Within PBEsol, LaZr₂Sn (Cmcm, no. 63) is found to have a lowest optical phonon at the zone centre (negative if imaginary) of 46.49 cm⁻¹.
In experiments on MgLaPd (P-62m), a = 7.736 Å (ZrNiAl type). Within r2SCAN, MgLaPd (P6̄2m, no. 189) is found to have a lattice constant a of 7.757 Å, a lattice constant c of 4.153 Å, a density of 6.207 g/cm³, a mean distance to the nearest neighbour of 2.941 Å and a shortest distance between two atoms of 2.752 Å.
A film with its surfaces parallel to the (001) planes of ZnInGa (slab thickness of about 12 Å, indexed in the ordered cell, Ga atoms nearest the surface replaced with Cd) was studied in HSE03 (remark: doubtful), where its density of states within about 0.2 eV of the Fermi level equals 0.388 states/eV per atom.
Within PBEsol, the (010) ordered Mg₀.₅Zn₀.₅Te surface (Pna2₁, no. 33) (4.4 Å thick film) is found to have an electron affinity of 3.0 eV.
Within HSE06+D3(BJ), a neutral S-on-W antisite (site 1 of 2) in NbW2MoS8 (Pmm2) (24-atom cell) is found to have a density of states within about 0.4 eV of the Fermi level of 0.241 states/eV per atom.
Within PBEsol, a (001) film of TaNb2 (about 10 Å thick, with V for the outermost Nb) is found to have a work function of 3.6 eV.
Within HSE06, a neutral Rh vacancy (V_Rh) in HfZr₂Rh₂NiAl₃ (Cm, no. 8) (27-atom supercell, elemental reference states) (remark: doubtful: it includes the strain energy of another functional's geometry) is found to have a formation energy of 3.0 eV.
Within mBEEF, IrPd (Fddd, no. 70) is found to have a volume of 14 Å³ per atom.
Within MS-B86bl, a Ga substitutional on Si (Ga_Si) in Pd₂Si (Fm3̄m, no. 225) (1 out of 8) is found to have a substitution energy of 0.1 eV.
A neutral Ni vacancy (V_Ni) in Y₂PtNiC (P4/mmm, no. 123) (30 atoms per supercell) was studied in HSE06, where its density of states within about 0.4 eV of the Fermi level equals 0.401 states/eV per atom.
The (110) surface of Ba2SrMg (P4/mmm) (9.2 Å film) was studied in MS0, where its work function equals 2.5 eV.
Within LDA, a film with its surfaces parallel to the (112̄0) planes of RuB (about 7 Å thick, with osmium in place of the outermost ruthenium) is found to have a density of states within about 0.2 eV of the Fermi level of 0.628 states/eV per atom.
Within r2SCAN+D4, a neutral In vacancy in InAlAsSb (Pmn21) (32-atom cell) (remark: doubtful) is found to have a net spin moment of the cell of 0.380 μB and a largest spin moment on one atom of 0.260 μB.
The neutral La self-interstitial (Laᵢ) in La₂AgBi (P4/mmm, no. 123) (32-atom supercell, elemental reference states) was studied in LDA (remark: doubtful: it includes the strain energy of another functional's geometry), where its formation energy equals 1.2 eV.
Within r2SCAN+D3(BJ), a 2D slab of Hf₃TaSe₈ (P2/m, no. 10) (2L) is found to have a density of states within about 0.2 eV of the Fermi level of 0.291 states/eV per atom.
Within HISS, the (100) surface of Cd2HgTe3 (Pmn21) (4.6 Å film) is found to have a computed band gap of 2.7 eV.
The (110) surface of Cs2RbGaF6 (Fm-3m) (12.9 Å film) was studied in HISS, where its electron affinity equals 1.3 eV.
A neutral C vacancy (V_C) (site 1 of 4) in NbTi₅C₆ (P2/m, no. 10) (24 atoms per supercell) was studied in r2SCAN, where its mean outward shift of the defect site's first shell of neighbours equals 0.083 Å and its largest shift of a host atom equals 0.085 Å.
Sn4Se3S2 (Cm) was studied in MACE-MPA-0 (machine-learned potential), where its volume equals 27 Å³ per atom.
the (010) Sc₂RuGeSi surface (C2/m, no. 12) (8.1 Å thick film) was studied in HISS, where its computed band gap equals 0.0 eV.
LuCl₂Br (C2/m, no. 12) was studied in r2SCAN+D3(BJ), where its hole mass (harmonic mean over directions) equals 1.043 m_e, its shear modulus (Hill average) equals 7.17 GPa, its Young's modulus (Hill average) equals 18.65 GPa and its Poisson's ratio (Hill average) equals 0.300.
An As substitutional on S (As_S) (site 1 of 5) in HgZn₆S₅Se₂ (Cm, no. 8) (1 out of 15) was studied in r2SCAN (remark: doubtful), where its net spin moment of the cell equals 0.250 μB and its largest spin moment on one atom equals 0.080 μB.
An In substitutional on Al (In_Al) (7-fold site) in Mg₂La₃Al₇ (R3̄m, no. 166) (1 out of 28) was studied in PBEsol, where its density of states within about 0.4 eV of the Fermi level equals 0.450 states/eV per atom.
Within MACE-MPA-0 (machine-learned potential), a neutral Sr vacancy (V_Sr) in SrMg₃Ag₂ (P6/mmm, no. 191) (36-atom supercell, elemental reference states) is found to have a formation energy of 2.4 eV.
Within HSE06, the (110) surface of CrNi5Zn4 (P4/mmm) (3.6 Å film) (remark: doubtful: it includes the strain energy of another functional's geometry) is found to have a surface energy of 1.8 J/m².
the (112̄0) ZrTa₂WC₄ surface (R3m, no. 160) (4.7 Å thick film) was studied in r2SCAN, where its work function equals 4.0 eV.
Na₂MnSnO₄ (P2/m, no. 10) was studied in HSE06, where its largest spin moment on one atom equals 4.560 μB.
Within vdW-DF2, the (010) Sr₂Bi₂O₂Te₃ surface (C2/m, no. 12) (6.4 Å thick film) (remark: doubtful: it includes the strain energy of another functional's geometry) is found to have a surface energy of 0.7 J/m².
Within PBEsol, ScGe (P2₁/m, no. 11) is found to have an elastic Debye temperature of 432.4 K.
Within PET-OMAD-S (machine-learned potential), HgGe₂S₂ (R3̄m, no. 166) is found to have a shear modulus (Hill average) of 13.29 GPa, a Young's modulus (Hill average) of 33.31 GPa, an elastic constant C11 of 75.52 GPa, an elastic constant C12 of 21.67 GPa, an elastic constant C13 of 6.63 GPa and an elastic constant C33 of 22.15 GPa.
Within MACE-MPA-0 (machine-learned potential), a neutral B interstitial (Bᵢ) in Hf₄Ir₃Zn (I4/mmm, no. 139) (32-atom supercell, elemental reference states) is found to have a formation energy of -0.2 eV.
the (101̄0) SrMgAl₄ surface (P6/mmm, no. 191) (12.0 Å thick film) was studied in r2SCAN, where its work function equals 4.2 eV.